DFT results

a-Ga-Zn-O (cation ratio Ga:Zn = 1:1), O atom (bonded to 2 Ga and 2 Zn; 2.66 Å from the defect) at an O vacancy with one H 4.0 Å away (charge -1; as H on metal; the missing O was bonded to 2 Ga and 2 Zn; the metals nearest to the vacant site are Ga at 1.3 Å, Zn at 1.8 Å, Zn at 2.1 Å, Zn at 3.2 Å and Zn at 3.4 Å) / HSE06 on r2SCAN geometries (remark: such values missed their lab check; a learned potential made the glass; metals trap two of the electrons) / electric quadrupole coupling constant C_Q of the O-17 nucleus: 2.80 MHz